First-principles data

tetragonal LaInBi₂ (P4/mmm, #123) / r2SCAN+rVV10 / L* 78 / a* 2 / b* 2 / CIELAB chroma C* 3
monoclinic Ca₆CuN (C2/m, #12) / r2SCAN+rVV10 / L* 77 / a* -2 / b* 23 / CIELAB chroma C* 23
tetragonal V₅WRu₂ (I4/mmm, #139) / r2SCAN / L* 81 / a* -2 / b* 0.00 / CIELAB chroma C* 2
rhombohedral Pa₂O₄F (R3̄m, #166) / r2SCAN / L* 40 / a* 0.00 / b* -6 / CIELAB chroma C* 6
monoclinic HfZr₂NbN₄ (P2/m, #10) / r2SCAN / L* 94 / a* -2 / b* 8 / CIELAB chroma C* 8
tetragonal MnFe₃Rh₄ (P4/mmm, #123) / r2SCAN / L* 82 / a* -3 / b* 0.00 / CIELAB chroma C* 3
orthorhombic Hf₂TiNi₃ (Pmmn, #59) / r2SCAN / L* 76 / a* 1 / b* 3 / CIELAB chroma C* 3
Sc6GeAs2Se3 (C2/m) / r2SCAN / L* 66 / a* 0.00 / b* 2 / CIELAB chroma C* 2